Task: estimate the hybrid DFT (HSE06) result for BaNd2ZnS5 (I4/mcm) (remark: 4f levels left out).
Answer: calculated bandgap energy 2.1 eV

Q: What does hybrid DFT (HSE06) give for rhombohedral CoMnN2 (R3m, No. 160)?
A: The calculated bandgap energy is 0.0 eV.